## the reaction acac* + H2O* → Hacac* + OH* on Co(0001), Hacac: acetylacetone (enol), acac: acetylacetonate
harmonic transition-state theory on RPBE//rev-vdW-DF2 results
log10 of the forward rate constant in site⁻¹ s⁻¹ at 200 °C and unit coverages: 7.2
log10 of the forward rate constant in site⁻¹ s⁻¹ at 300 °C and unit coverages: 8.0
log10 of the forward rate constant in site⁻¹ s⁻¹ at 400 °C and unit coverages: 8.6
log10(k$_{rev}$/s⁻¹) at 300 °C, per site at unit coverages: 11.0

## amorphous Si3N4 with 4.3 NH2 and 4.3 NH per nm², reaction N-H* + Ru(EtCp)(dmpd) → N-Ru(EtCp)* + Hdmpd (Ru(EtCp)(dmpd) = (2,4-dimethylpentadienyl)(ethylcyclopentadienyl)ruthenium) at a full inhibitor layer of acetylacetone (enol) (bound by Hacac + NH2* → C5H7O2* + NH3; 3.4 per nm²), less one molecule per cell,, 1.16 nm² cell
r²SCAN+rVV10 results
remark: not checked against measurements; its edge-sharing tetrahedra may be unusually reactive; one patch of a glass that a learned potential made; the slab has a lower form
ΔE$_{rxn}$ (separated reactants → adsorbed products): 1.86 eV

## gaseous SnCl(NEt2), name: chloro(diethylamido)tin
ωB97M-V//ωB97X-D3(BJ) results
remark: not checked against measurements
AIE: 7.61 eV

## 2H-MoSe$_{2}$:Re (P63/mmc, 12.5% Mo-site substitution, [Re] = 2.0×10²¹ cm⁻³), non-SOC calculation, bulk layered phase, ordered array of charge-neutral dopants, undoped lattice constants from r2SCAN+rVV10
TASK on r²SCAN+rVV10 geometries results
remark: not checked against measurements
energy of the conduction valley at 0.25 of the way from K to H relative to the band edge (undoped host): 0.032 eV
depth of the valence valley at K below the valence band edge (undoped host): 0.330 eV
change on doping in the depth of the valence valley at K below the valence band edge: -0.003 eV

## gas-phase dissociative electron attachment e⁻ + AlCl(OSiMe3) → AlCl⁻ + OSiMe3
CCSD(T)//ωB97X-D3(BJ) results
remark: not checked against measurements
thermochemical threshold E$_{th}$(0 K): 3.60 eV

## AlH(CH$_{3}$)F on the Al/Rh-terminated (110) surface of RhAl
optB88-vdW//rev-vdW-DF2 results
remark: the same calculation in rev-vdW-DF2 missed its lab check
adsorption energy ΔE$_{ads}$ (exothermic negative): -2.66 eV
formation energy relative to Al(s), CH$_{4}$(g), HF(g) and H$_{2}$(g): -3.17 eV

## an isolated pair of neutral Ar and Lu atoms, lowest electronic state found, classical scattering by the repulsive part of the potential, by centre-of-mass energy
scalar-relativistic CCSD(T) results
remark: not checked against measurements; less sure, as one determinant describes the pair poorly
elastic momentum-transfer cross section Q$_{m}$ at 100 eV: 4.34 Å²
elastic momentum-transfer cross section Q$_{m}$ at 300 eV: 2.58 Å²
elastic momentum-transfer cross section Q$_{m}$ at 1000 eV: 1.36 Å²

## Ti$_{2}$PbC MAX phase, r2SCAN-optimized geometry
PBEsol results
v$_{F}$ (Fermi-surface average): 4.89 ×10⁵ m/s

## wurtzite AlN with In on 12.5% of the cation sites and La on 12.5% of the cation sites, stress-free, one quasi-random Al36In6La6N48 cell, single domain
LDA results
remark: not checked against measurements
C$_{11}$: 285 GPa
C$_{12}$: 131 GPa
C$_{13}$: 110 GPa
C$_{33}$: 286 GPa
C$_{44}$: 76 GPa

## underdense amorphous InGaZnO$_{4}$ of density 4.75 g/cm³, O atom (bonded to 1 In, 1 Ga and 2 Zn; 3.20 Å from the defect) at interstitial H (charge +1; as a hydroxyl; nearest metals Ga at 2.2 Å, Zn at 2.3 Å, Zn at 2.4 Å, In at 3.1 Å and Ga at 3.1 Å)
r2SCAN results
remark: such values missed their lab check; a learned potential made the glass; includes a lasting rearrangement of the glass
oxygen-17 quadrupolar coupling C_Q: -2.76 MHz
quadrupolar asymmetry parameter η$_{Q}$: 0.80

## vacancy of Se beside a vacancy of Se in free-standing monolayer PdSe2 (pentagonal)
r²SCAN+rVV10 with spin–orbit coupling results
remark: such values missed their lab check
trap level E$_{t}$ − E$_{v}$ (−/2−): 2.22 eV
trap depth E$_{c}$ − E$_{t}$ (−/2−): -0.62 eV
vacuum-referenced (-1/-2) charge transition level: -3.38 eV

## isolated system of one neutral indium atom and one neutral cesium atom, pair energy minus the sum of the isolated-atom energies, lowest state found
scalar-relativistic LDA results
remark: not checked against measurements
V(r = 0.8 Å): 750.9 eV
V(r = 0.9 Å): 476.6 eV
V(r = 1 Å): 303.2 eV
V(r = 1.1 Å): 196.5 eV
V(r = 1.2 Å): 130.6 eV
V(r = 1.3 Å): 88.84 eV